DFT results

## AlSiO3 (P-31m, trigonal)
r²SCAN+rVV10 results
bulk modulus K: 170 GPa

## RbB3O5 (rubidium triborate) (P2_12_12_1, orthorhombic)
r2SCAN meta-GGA results
bulk modulus K: 25 GPa

## Ca4Ti3O10 (Pbca)
r²SCAN+U results
bulk modulus K: 168 GPa

## Ga2AlSb3 (I-4m2, tetragonal)
r2SCAN meta-GGA results
bulk modulus K: 54 GPa

## LiBC4N4 (P-43m)
DFT (PBEsol) results
bulk modulus K: 28 GPa

## AlI3Cl6 (C2/c, monoclinic)
r²SCAN+rVV10 results
bulk modulus K: 11 GPa

## Sr5Ni2Bi (I4/mcm, tetragonal)
r2SCAN meta-GGA results
bulk modulus K: 28 GPa

## D03 Ta3W
r2SCAN meta-GGA results
bulk modulus K: 229 GPa

## elpasolite Cs2NaSmF6
r2SCAN meta-GGA results
bulk modulus K: 37 GPa

## BeGeN2 (C222)
r2SCAN meta-GGA results
bulk modulus K: 211 GPa

## Rb3InBi2 (Ibam, orthorhombic)
r²SCAN+rVV10 results
bulk modulus K: 12 GPa

## Cs2Au2SnS4 (Fddd, orthorhombic)
r²SCAN+rVV10 results
bulk modulus K: 20 GPa

## N2SeS2O2 (C2/c)
r²SCAN+rVV10 results
bulk modulus K: 14 GPa

## Ca2AuSi3 (Fmmm, orthorhombic)
r2SCAN meta-GGA results
bulk modulus K: 76 GPa

## NaSc3Se4 (P6_3/mmc, hexagonal)
r²SCAN+rVV10 results
bulk modulus K: 64 GPa

## MgBeSi2P4 (I-4, tetragonal)
r2SCAN meta-GGA results
bulk modulus K: 88 GPa